Simulation summary

r2SCAN meta-GGA run on orthorhombic MoNbZrN5 (Pnma, No. 62) finished: computed bandgap = 0.68 eV
HSE06 hybrid DFT run on orthorhombic Cr3CuTeS4 (Pna21, No. 33) finished: computed bandgap = 0.44 eV
r2SCAN meta-GGA run on orthorhombic Pd2TaGe3 (Pmc21, No. 26) finished: computed bandgap = 0.00 eV
r2SCAN+rVV10 run on orthorhombic BeAu5VSb3 (Fmmm, No. 69) finished: computed bandgap = 0.00 eV
r2SCAN+rVV10 run on ZnInAsTe (R3m) finished: computed bandgap = 0.66 eV
HSE06 hybrid DFT run on hexagonal AlIn2FeO6 (P-6m2, No. 187) finished: computed bandgap = 3.14 eV
vdW-DF3-opt2 run on rhombohedral Sb2TeS2 (R3m, No. 160) finished: computed bandgap = 0.58 eV
r2SCAN+U run on monoclinic MoNi3O6 (C2/m, No. 12) finished: computed bandgap = 1.48 eV
HSE06 hybrid DFT run on tetragonal AgKF4 (I4/mcm, No. 140) finished: computed bandgap = 3.86 eV
HSE06 hybrid DFT run on CuSn(OH)6 (P-1) finished: computed bandgap = 3.86 eV
r2SCAN+rVV10 run on monoclinic Sn3TiO5 (C2/c, No. 15) finished: computed bandgap = 0.93 eV
r2SCAN meta-GGA run on Pr2Cd6O8(O2) (P21/c) (remark: 4f levels left out) finished: computed bandgap = 0.79 eV
r2SCAN+rVV10 run on triclinic B34O9S28 (P1, No. 1) finished: computed bandgap = 2.60 eV
r2SCAN+rVV10 run on Y2ScNi2Bi5 (I-42d) finished: computed bandgap = 0.00 eV
DD-r2SCANH with spin-orbit coupling run on rhombohedral BaHfB2O6 (R-3c, No. 167) finished: computed bandgap = 8.41 eV
HSE06 hybrid DFT run on rhombohedral TiGeO3 (R-3, No. 148) finished: computed bandgap = 1.99 eV
r2SCAN+rVV10 run on SnOS (P-3) finished: computed bandgap = 1.30 eV
r2SCAN meta-GGA run on Nb4Tc2O17 (P321) finished: computed bandgap = 2.21 eV
HSE06 hybrid DFT run on RbKAuBi (Pbcm) finished: computed bandgap = 1.53 eV
HSE06 hybrid DFT run on monoclinic CaB2O4 (P21/c, No. 14) finished: computed bandgap = 8.49 eV
r2SCAN meta-GGA run on tetragonal TiNi2Si2Bi (P4mm, No. 99) finished: computed bandgap = 0.00 eV
r2SCAN meta-GGA run on orthorhombic Be12Sb4O21 (Imm2, No. 44) finished: computed bandgap = 3.31 eV
HSE06 hybrid DFT run on triclinic SnLu6Sr6Rb8Te7O42 (P-1, No. 2) finished: computed bandgap = 3.62 eV
r2SCAN+U run on monoclinic Ga2Fe4O9 (C2/m, No. 12) finished: computed bandgap = 2.18 eV